DFT results

1. reaction Ir(CH2CHCHCH)(Cp)* → Ir(Cp)* + CH2CHCHCH* on Ir(100): harmonic transition-state theory on rev-vdW-DF2 (remark: this method missed its lab check on barriers) log10(k$_{1}$/s⁻¹), forward step, T = 200 °C 9.0, log10(k$_{1}$/s⁻¹), forward step, T = 300 °C 9.7, log10(k$_{1}$/s⁻¹), forward step, T = 400 °C 10.2, log10 of the reverse rate constant in s⁻¹ at 300 °C, per site at unit coverages 2.3
2. reaction Ru(C2H5)(Cp)* → Ru(Cp)* + C2H5* on Ru(10-11): harmonic transition-state theory on rev-vdW-DF2 (remark: this method missed its lab check on barriers; an adsorbate's ring lies on the surface, and has nearly left its metal; the barrier may be too low, as DFT didn't follow the whole path; the barrier may be far too high, as the path may not begin at the reactant's lowest pose) log10(k$_{1}$/s⁻¹), forward step, T = 200 °C 6.6, log10(k$_{1}$/s⁻¹), forward step, T = 300 °C 7.6, log10(k$_{1}$/s⁻¹), forward step, T = 400 °C 8.3